Calculated properties

3R-LaCuO2, Eu substituting for La, 12.5% Eu / r2SCAN / net spin magnetisation per cell 6 μ_B / highest spin moment of any atom 6.177 μ_B
monoclinic Y2GeO5 (yttrium oxyorthogermanate) (C2/c, No. 15), Zn substituting for Ge, 1 in 4 / PBEsol / net spin magnetisation per cell 2 μ_B / highest spin moment of any atom 0.395 μ_B